First-principles data

| Formula | Space group | Functional | Result |
|---|---|---|---|
| Ca₂SnI₆ | P3̄1m, #162 | r²SCAN+rVV10 | field gradient Vzz (Ca) 0.151 ×10²¹ V/m²; field gradient's asymmetry (Ca) 0.00; quadrupole coupling size (Ca) 0.149 MHz; highest NQR line (Ca) 0.032 MHz; field gradient Vzz (Sn) 0.33 ×10²¹ V/m²; field gradient's asymmetry (Sn) 0.00 |
| La₄AsTeSe₂ | P2/m, #10 | r²SCAN+rVV10 | states at Fermi level with spin-orbit coupling 0.46 per eV per atom |
| WTe₂ | P6̄m2, #187 | r²SCAN+rVV10 | hole mass (in the ab plane) 0.46 m_e; hole mass (along c) 3.7 m_e |
| La₂Cu₇Zn₃ | P2/m, #10 | r2SCAN | resistivity times mean free path along worst axis 16.8 ×10⁻¹⁶ Ω m² |
| Lu₄(Te₄O₁₀)(SO₄)₄ | P1̄, #2 | r2SCAN | shear modulus 27.2 GPa; Young's modulus 63.0 GPa; Poisson ratio 0.16; density 5.27 g/cm³; hydrostatic bulk modulus 27.3 GPa; universal anisotropy index 1.5 |
| MgAu4Zn2 | I4/mmm | r2SCAN | mean interband ε2 from 800 to 2500 nm 42 |
| CaSiTeO6 | P312 | r2SCAN | gap slope with pressure 40.2 meV/GPa; theoretical gap slope with log volume -4.69 eV; theoretical least direct gap slope with log volume -5.52 eV; hydrostatic bulk modulus 117 GPa |
| CaMg₃In₂ | C2/m, #12 | r2SCAN | interband ε2 (0.5 eV) 64; interband ε2 (0.75 eV) 52; interband ε2 (1 eV) 49; interband ε2 (1.25 eV) 43; interband ε2 (1.5 eV) 39; interband ε2 (2 eV) 26 |